formula  symmetry  system  functional  remark  result
WNi2Au  P4/mmm  -  r2SCAN-L  -  density of states within about 0.2 eV of the Fermi level 0.606 states/eV per atom; mean Fermi velocity 4.272 10⁵ m/s
Sr2LuBiO6  Fm-3m  -  PBEsol  -  volume 15 Å³/atom
Fe4CoNiB4  C2/m  -  r2SCAN+rVV10  -  volume 9 Å³/atom
InAl2Ga2PAs4  Cm  -  vdW-DF-C09  doubtful: it includes the strain energy of another functional's geometry  energy of formation -0.4 eV/atom
YSc3Al4Ge4  Cm  -  rev-vdW-DF2  -  density of states within about 0.4 eV of the Fermi level 0.342 states/eV per atom
ordered Ge0.875Si0.125  R3m  -  PBEsol  -  volume 22 Å³/atom
K3HCl2  P-3m1  +1.5% uniaxial strain along [11-20], other dimensions held  HSE06  -  calculated smallest direct gap 5.237 eV
TaAl  P2_13  -  LAK  -  density of states within about 0.2 eV of the Fermi level 0.725 states/eV per atom
CaLa2Se3  P-3m1  -  r2SCAN+SOC  -  energy of formation -2.3 eV/atom
Ca2ZrTiN4  P4mm  -  r2SCAN  doubtful  mean electron mass 0.37 m_e
K2RbSc3Se6  Cm  -  AK13  -  calculated smallest direct gap 2.596 eV
Pd2Ni3In3  P-62m  -  PBEsol  -  lowest optical phonon at the zone centre (negative if imaginary) 57.37 cm⁻¹
MnNi3Ga2  P-3m1  -0.75% biaxial strain in the (0001) plane  r2SCAN+rVV10  -  density of states within about 0.2 eV of the Fermi level 0.584 states/eV per atom; spin polarisation near the Fermi level -29.15 %; largest spin moment on one atom 3.750 μB; energy relative to the unstrained cell 1.561 meV/atom; mean in-plane stress, positive in tension -2.871 GPa
AuTlBr4  C2/m  -1.5% biaxial strain in the (010) plane  r2SCAN+rVV10  -  lattice constant a 7.609 Å; lattice constant b 12.97 Å; lattice constant c 4.094 Å; density 6.293 g/cm³; mean distance to the nearest neighbour 2.602 Å; shortest distance from Au to its first shell of neighbours 2.451 Å
Sr2ScAlO6  Fm-3m  -  PBEsol  -  Poisson's ratio (Hill average) 0.307; longitudinal speed of sound in a polycrystal 7.079 km/s; transverse speed of sound in a polycrystal 3.739 km/s; elastic Debye temperature 541.2 K
CaSnSi2O7  C2  -  DD-RSH-CAM  -  calculated smallest direct gap 7.781 eV